Calculated properties

Calculations on YBiS3 (Pnma) with HSE yield a calculated energy band gap of 2.71 eV. Calculations on Sm(CN2)Cl (P2_1/m) with HSE (remark: 4f levels left out) yield a calculated energy band gap of 4.56 eV. When SiC (P63mc) is measured, the band gap is 3.3 eV (4H, indirect). Calculations on 4H-SiC (P63mc) with HSE yield a calculated energy band gap of 3.14 eV. Calculations on Sr18BiV11O48 (Cm) with HSE yield a calculated energy band gap of 4.11 eV. Calculations on Al17O21N3 (Cm) with HSE yield a calculated energy band gap of 5.80 eV. With HSE, we obtain for Mg3WN4 (Pnma) a calculated energy band gap of 4.41 eV. Calculations on GdBi17As6Te17S (P1) with HSE yield a calculated energy band gap of 0.66 eV. With r²SCAN, we obtain for Mn3Zn2N (P4132) a calculated energy band gap of 0.00 eV. Calculations on Cs2CaF4 (I4/mmm) with HSE yield a calculated energy band gap of 8.30 eV. Calculations on Cu3Be2B3Te8 (Pc) with HSE yield a calculated energy band gap of 1.70 eV. Calculations on CsAgHfSe3 (P2_1/m) with QSGW yield a calculated energy band gap of 2.02 eV. With r²SCAN, we obtain for Ba10CuB5N12 (I-42m) a calculated energy band gap of 1.34 eV. With an optimally tuned hybrid with spin-orbit coupling, we obtain for TaO(PO4) (Pnma) a calculated energy band gap of 5.55 eV. With HSE, we obtain for CsMgPO4 (Pnma) a calculated energy band gap of 6.18 eV. Calculations on Os4ZnAl6Si (P2) with DD-r²SCANH with spin-orbit coupling yield a calculated energy band gap of 0.75 eV. Calculations on BeB2C2 (P-3m1) with GW (G₀W₀@r²SCAN) yield a calculated energy band gap of 2.26 eV.